With r²SCAN, we obtain for an In atom (neighbours O at 2.01, 2.03, 2.05 and 2.12 Å; nearest metal In at 3.07 Å; 2.57 Å from the defect) at an O vacancy with one H 3.9 Å away (charge 0; as H on metal; the missing O was bonded to 1 In, 2 Ga and 1 Zn; the metals nearest to the vacant site are In at 2.0 Å, Zn at 2.3 Å, Zn at 2.4 Å, In at 2.6 Å and Zn at 3.5 Å) in low-density amorphous InGaZnO₄ (5.24 g/cm³) (remark: not checked against measurements; a learned potential made the glass; it may ionize in a larger cell; this method's Ga and In couplings were 30 to 70% too small in two measured radicals; the isotropic part lacks core polarization; this form is never the stable one in HSE06) an a_iso(¹¹⁵In) of 434 MHz, a principal value of A(¹¹⁵In) with the smallest magnitude of 428 MHz, a principal ¹¹⁵In hyperfine coupling constant of intermediate magnitude of 429 MHz and a principal hyperfine parameter Aii of ¹¹⁵In (largest in magnitude) of 444 MHz.
Calculations on an In atom (neighbours O at 2.11, 2.13, 2.18, 2.22, 2.27 and 2.36 Å; nearest metal In at 3.07 Å; 4.39 Å from the defect) at an O vacancy with one H 2.1 Å away (charge 0; as H on metal; the missing O was bonded to 2 In, 1 Ga and 1 Zn; the metals nearest to the vacant site are In at 1.7 Å, In at 1.8 Å, Ga at 2.5 Å, Zn at 2.6 Å and Zn at 3.2 Å) in amorphous mixed oxide of indium, gallium and zinc in the atomic proportions 2:1:3 with HSE06 on r2SCAN geometries (remark: not checked against measurements; a learned potential made the glass; this method's Ga and In couplings were 30 to 70% too small in two measured radicals; the isotropic part lacks core polarization; this form is never the stable one in HSE06) yield an a_iso(¹¹⁵In) of -24.0 MHz, a principal value of A(¹¹⁵In) with the smallest magnitude of -23.4 MHz, a principal ¹¹⁵In hyperfine coupling constant of intermediate magnitude of -24.0 MHz and a principal hyperfine parameter Aii of ¹¹⁵In (largest in magnitude) of -24.5 MHz.
With r²SCAN, we obtain for an In atom (neighbours O at 2.08, 2.08, 2.09, 2.21 and 2.25 Å; nearest metal In at 3.18 Å; 4.88 Å from the defect) at an O vacancy with one H 2.2 Å away (charge 0; as H on metal; the missing O was bonded to 2 In and 1 Ga; the metals nearest to the vacant site are Ga at 1.7 Å, In at 2.0 Å, In at 2.4 Å, Ga at 3.4 Å and Zn at 3.5 Å) in amorphous mixed oxide of indium, gallium and zinc in the atomic proportions 3:1:2 (remark: not checked against measurements; a learned potential made the glass; this method's Ga and In couplings were 30 to 70% too small in two measured radicals; the isotropic part lacks core polarization; this form is never the stable one in HSE06) an a_iso(¹¹⁵In) of 138 MHz, a principal value of A(¹¹⁵In) with the smallest magnitude of 133 MHz, a principal ¹¹⁵In hyperfine coupling constant of intermediate magnitude of 134 MHz and a principal hyperfine parameter Aii of ¹¹⁵In (largest in magnitude) of 147 MHz.
With r²SCAN, we obtain for an In atom (neighbours O at 2.09, 2.14, 2.15, 2.25 and 2.33 Å; nearest metal Zn at 3.09 Å; 2.21 Å from the defect) at an O vacancy with one H 3.1 Å away (charge 0; as H on metal; the missing O was bonded to 3 In and 1 Zn; the metals nearest to the vacant site are In at 1.8 Å, In at 2.2 Å, In at 2.2 Å, In at 3.4 Å and In at 3.5 Å) in amorphous indium-zinc oxide (2:1 In:Zn) (remark: not checked against measurements; a learned potential made the glass; the structure isn't a minimum in HSE06; this method's Ga and In couplings were 30 to 70% too small in two measured radicals; the isotropic part lacks core polarization; this form is never the stable one in HSE06) an a_iso(¹¹⁵In) of 191 MHz, a principal value of A(¹¹⁵In) with the smallest magnitude of 180 MHz, a principal ¹¹⁵In hyperfine coupling constant of intermediate magnitude of 182 MHz and a principal hyperfine parameter Aii of ¹¹⁵In (largest in magnitude) of 212 MHz.
With r²SCAN, we obtain for an In atom (neighbours O at 2.05, 2.08, 2.18 and 2.24 Å; H at 2.23 Å; nearest metal In at 3.13 Å; 1.89 Å from the defect) at an O vacancy with one H 3.6 Å away (charge 0; as H on metal; the missing O was bonded to 1 In, 1 Ga and 1 Zn; the metals nearest to the vacant site are In at 1.9 Å, In at 2.0 Å, In at 2.1 Å, In at 3.3 Å and In at 3.8 Å) in amorphous mixed oxide of indium, gallium and zinc in the atomic proportions 2:1:2 (remark: not checked against measurements; a learned potential made the glass; this method's Ga and In couplings were 30 to 70% too small in two measured radicals; the isotropic part lacks core polarization; this form is never the stable one in HSE06) an a_iso(¹¹⁵In) of 692 MHz, a principal value of A(¹¹⁵In) with the smallest magnitude of 633 MHz, a principal ¹¹⁵In hyperfine coupling constant of intermediate magnitude of 647 MHz and a principal hyperfine parameter Aii of ¹¹⁵In (largest in magnitude) of 796 MHz.
Calculations on an In atom (neighbours O at 2.06, 2.11, 2.13, 2.25, 2.29 and 2.62 Å; nearest metal Ga at 2.92 Å; 5.06 Å from the defect) at an O vacancy holding one H (charge 0; as H on metal; the missing O was bonded to 2 Ga and 2 Zn; nearest metals Ga at 1.8 Å, Zn at 1.8 Å, Zn at 2.5 Å, Ga at 2.6 Å and Zn at 3.3 Å) in amorphous In-Ga-Zn oxide (In:Ga:Zn = 1:1:4) with LAK on r2SCAN geometries (remark: not checked against measurements; a learned potential made the glass; it may ionize in a larger cell; the isotropic part lacks core polarization; this form is never the stable one in HSE06) yield an a_iso(¹¹⁵In) of 73.4 MHz, a principal value of A(¹¹⁵In) with the smallest magnitude of 71.7 MHz, a principal ¹¹⁵In hyperfine coupling constant of intermediate magnitude of 71.8 MHz and a principal hyperfine parameter Aii of ¹¹⁵In (largest in magnitude) of 76.5 MHz.
Calculations on an In atom (neighbours O at 2.08, 2.08, 2.10, 2.18 and 2.34 Å; nearest metal Zn at 3.13 Å; 4.15 Å from the defect) at an O vacancy holding one H (charge 0; as H on metal; the missing O was bonded to 2 In and 2 Zn; nearest metals Zn at 1.8 Å, In at 2.1 Å, Zn at 2.5 Å, In at 2.5 Å and Zn at 3.7 Å) in amorphous In-Ga-Zn oxide (In:Ga:Zn = 3:1:1) with r²SCAN (remark: not checked against measurements; a learned potential made the glass; it may ionize in a larger cell; this method's Ga and In couplings were 30 to 70% too small in two measured radicals; the isotropic part lacks core polarization; this form is never the stable one in HSE06) yield an a_iso(¹¹⁵In) of 137 MHz, a principal value of A(¹¹⁵In) with the smallest magnitude of 135 MHz, a principal ¹¹⁵In hyperfine coupling constant of intermediate magnitude of 135 MHz and a principal hyperfine parameter Aii of ¹¹⁵In (largest in magnitude) of 140 MHz.
With LAK on r2SCAN geometries, we obtain for an In atom (neighbours O at 2.03, 2.05, 2.07 and 2.07 Å; nearest metal Ga at 3.15 Å; 4.77 Å from the defect) at an O vacancy (charge +1; the missing O was bonded to 3 Ga; nearest metals Ga at 1.8 Å, Ga at 2.1 Å, Ga at 3.0 Å, Zn at 3.1 Å and Ga at 3.5 Å) in amorphous mixed oxide of indium, gallium and zinc in the atomic proportions 1:4:1 (remark: not checked against measurements; a learned potential made the glass; the isotropic part lacks core polarization; this form is never the stable one in HSE06) an a_iso(¹¹⁵In) of 163 MHz, a principal value of A(¹¹⁵In) with the smallest magnitude of 159 MHz, a principal ¹¹⁵In hyperfine coupling constant of intermediate magnitude of 160 MHz and a principal hyperfine parameter Aii of ¹¹⁵In (largest in magnitude) of 170 MHz.
With LAK on r2SCAN geometries, we obtain for an In atom (neighbours O at 2.14, 2.18, 2.19 and 2.21 Å; H at 1.88 Å; nearest metal In at 3.10 Å; 1.88 Å from the defect) at an O vacancy with one H 3.5 Å away (charge 0; as H on metal; the missing O was bonded to 3 In; the metals nearest to the vacant site are In at 2.0 Å, In at 2.3 Å, In at 2.5 Å, In at 2.8 Å and Zn at 3.4 Å) in amorphous mixed oxide of indium, gallium and zinc in the atomic proportions 5:1:6 (remark: not checked against measurements; a learned potential made the glass; it may ionize in a larger cell; the isotropic part lacks core polarization; this form is never the stable one in HSE06) an a_iso(¹¹⁵In) of 103 MHz, a principal value of A(¹¹⁵In) with the smallest magnitude of 92.0 MHz, a principal ¹¹⁵In hyperfine coupling constant of intermediate magnitude of 95.0 MHz and a principal hyperfine parameter Aii of ¹¹⁵In (largest in magnitude) of 123 MHz.
With LAK on r2SCAN geometries, we obtain for an In atom (neighbours O at 2.04, 2.09, 2.12, 2.16 and 2.17 Å; nearest metal Zn at 3.00 Å; 3.94 Å from the defect) at an O vacancy holding one H (charge 0; as H on metal; the missing O was bonded to 3 In and 1 Zn; nearest metals Zn at 1.9 Å, In at 2.0 Å, In at 2.3 Å, In at 2.6 Å and Zn at 3.7 Å) in amorphous mixed oxide of indium, gallium and zinc in the atomic proportions 1:1:2 (remark: not checked against measurements; a learned potential made the glass; it may ionize in a larger cell; the isotropic part lacks core polarization; this form is never the stable one in HSE06) an a_iso(¹¹⁵In) of 165 MHz, a principal value of A(¹¹⁵In) with the smallest magnitude of 159 MHz, a principal ¹¹⁵In hyperfine coupling constant of intermediate magnitude of 160 MHz and a principal hyperfine parameter Aii of ¹¹⁵In (largest in magnitude) of 175 MHz.
Calculations on an In atom (neighbours O at 2.15, 2.15, 2.16, 2.19, 2.25 and 2.27 Å; nearest metal Ga at 3.24 Å; 3.62 Å from the defect) at an O vacancy with one H 3.4 Å away (charge 0; as H on metal; the missing O was bonded to 3 In and 1 Ga; the metals nearest to the vacant site are In at 1.6 Å, Ga at 2.2 Å, In at 2.3 Å, In at 3.3 Å and Ga at 3.6 Å) in amorphous indium-gallium oxide (1:1 In:Ga) with r²SCAN (remark: not checked against measurements; a learned potential made the glass; this method's Ga and In couplings were 30 to 70% too small in two measured radicals; the isotropic part lacks core polarization; this form is never the stable one in HSE06) yield an a_iso(¹¹⁵In) of 36.0 MHz, a principal value of A(¹¹⁵In) with the smallest magnitude of 33.9 MHz, a principal ¹¹⁵In hyperfine coupling constant of intermediate magnitude of 34.0 MHz and a principal hyperfine parameter Aii of ¹¹⁵In (largest in magnitude) of 40.1 MHz.
Calculations on an In atom (neighbours O at 2.10, 2.11, 2.14, 2.16, 2.31 and 2.37 Å; nearest metal In at 2.99 Å; 4.02 Å from the defect) at an O vacancy with one H 3.3 Å away (charge 0; as H on metal; the missing O was bonded to 2 In, 1 Ga and 1 Zn; the metals nearest to the vacant site are In at 1.9 Å, In at 2.0 Å, In at 2.6 Å, In at 2.8 Å and Ga at 3.4 Å) in amorphous In-Ga-Zn oxide (In:Ga:Zn = 2:3:1) with r²SCAN (remark: not checked against measurements; a learned potential made the glass; this method's Ga and In couplings were 30 to 70% too small in two measured radicals; the isotropic part lacks core polarization; this form is never the stable one in HSE06) yield an a_iso(¹¹⁵In) of 72.4 MHz, a principal value of A(¹¹⁵In) with the smallest magnitude of 71.6 MHz, a principal ¹¹⁵In hyperfine coupling constant of intermediate magnitude of 72.0 MHz and a principal hyperfine parameter Aii of ¹¹⁵In (largest in magnitude) of 73.6 MHz.
Calculations on an In atom (neighbours O at 2.05, 2.06, 2.08, 2.12 and 2.57 Å; nearest metal In at 3.04 Å; 2.8 Å from the defect) at an O vacancy with one H 2.8 Å away (charge 0; as H on metal; the missing O was bonded to 1 In and 2 Ga; the metals nearest to the vacant site are Ga at 2.1 Å, In at 2.2 Å, Ga at 2.6 Å, In at 2.8 Å and Ga at 3.2 Å) in amorphous indium-gallium oxide (1:5 In:Ga) with r²SCAN (remark: not checked against measurements; a learned potential made the glass; this method's Ga and In couplings were 30 to 70% too small in two measured radicals; the isotropic part lacks core polarization; this form is never the stable one in HSE06) yield an a_iso(¹¹⁵In) of 640 MHz, a principal value of A(¹¹⁵In) with the smallest magnitude of 616 MHz, a principal ¹¹⁵In hyperfine coupling constant of intermediate magnitude of 622 MHz and a principal hyperfine parameter Aii of ¹¹⁵In (largest in magnitude) of 682 MHz.
With HSE06 on r2SCAN geometries, we obtain for an In atom (neighbours O at 2.08, 2.08, 2.10, 2.18 and 2.26 Å; nearest metal Ga at 3.13 Å; 5.1 Å from the defect) at an O vacancy holding one H (charge 0; as H on metal; the missing O was bonded to 3 In and 1 Zn; nearest metals In at 1.9 Å, In at 2.4 Å, Zn at 2.5 Å, In at 2.6 Å and Zn at 3.6 Å) in amorphous mixed oxide of indium, gallium and zinc in the atomic proportions 4:2:3 (remark: not checked against measurements; a learned potential made the glass; it may ionize in a larger cell; this method's Ga and In couplings were 30 to 70% too small in two measured radicals; the isotropic part lacks core polarization; this form is never the stable one in HSE06) an a_iso(¹¹⁵In) of 135 MHz, a principal value of A(¹¹⁵In) with the smallest magnitude of 131 MHz, a principal ¹¹⁵In hyperfine coupling constant of intermediate magnitude of 132 MHz and a principal hyperfine parameter Aii of ¹¹⁵In (largest in magnitude) of 141 MHz.